First-principles data

Crystal, Space group, Method, Remark, Formation energy from the elements [eV per atom], experimental value
Zn2Au4YMg, "R-3m, no. 166", r2SCAN meta-GGA, -, -0.55, -
SnAg2BeS4, "I-4, no. 82", PET-MAD-S 1.6 (machine-learned potential), -, -0.58, -
Nb6Al2MgC3, "Cm, no. 8", GGA-PBEsol, doubtful: it relaxed to a cell whose proportions differ from the given one's by over 8%, -0.50, -
AgCa2C, "Cmcm, no. 63", r2SCAN meta-GGA, -, 0.18, -
CoAl3Mo2Ti6, "Cmmm, no. 65", GGA-PBEsol, -, -0.36, -
Sc3Mn2CuPb3, Amm2, PET-OMat-S (machine-learned potential), -, -0.11, -
VCu2Se4, "P-42m, no. 111", MS0, doubtful: it includes the strain energy of another functional's geometry, -0.37, -
niobium pentaiodide, "P21/c, no. 14", rVV10, -, -0.86, NbI5 (phase not stated): formation enthalpy = -64.7 kcal/mol (298 K)
Pt2W, "Cmcm, no. 63", r2SCAN+SOC, -, -0.31, -
TiPdSi, P-62m, r2SCAN meta-GGA, -, -0.84, -
AgBaSbSe3, "P21/m, no. 11", r2SCAN meta-GGA, doubtful: it includes the strain energy of another functional's geometry, -0.94, -
Ti4NiBi2, I4/mcm, PET-OMat-S (machine-learned potential), -, -0.28, -
ZrHfS3Se, "C2/m, no. 12", WC, doubtful: it includes the strain energy of another functional's geometry, -1.54, -
Ca2BiAsO6, Cmc21, MACE-MPA-0+D3(BJ) (machine-learned potential), -, -2.37, -
Sn2ZrSSe5, "Cm, no. 8", DFT-LDA, doubtful: it includes the strain energy of another functional's geometry, -0.66, -
InAgPd2Sc4, "R-3m, no. 166", rev-vdW-DF2, doubtful: it includes the strain energy of another functional's geometry, -0.62, -
HgPb3Sn2Se6, "C2/m, no. 12", vdW-DF-C09, doubtful: it includes the strain energy of another functional's geometry, -0.51, -
ordered CaAs1.75P0.25, "Cm, no. 8", HSE06 hybrid DFT, doubtful: it includes the strain energy of another functional's geometry, -0.80, -
Ba2CaAlGaP4, Cm, r2SCAN meta-GGA, -, -1.10, -
LuAG garnet, -, MS2, doubtful: it includes the strain energy of another functional's geometry, -3.46, -
UCaBa2O6, "P21/c, no. 14", HSE06 hybrid DFT, -, -3.26, "UCaBa2O6 (perovskite type): formation enthalpy = -3295.8 kJ/mol (298.15 K, solution calorimetry)"
ordered RhAl0.625Ga0.375, "P1, no. 1", PET-OMAD-S+D3(BJ) (machine-learned potential), -, -0.82, -
rubidium hydrosulfide, "R3m, no. 160", r2SCAN meta-GGA, -, -0.92, RbHS (R-3m): formation enthalpy = -62.4 kcal/mol (298 K)
Al3In2P3S3, "Pmm2, no. 25", r2SCAN meta-GGA, -, -0.76, -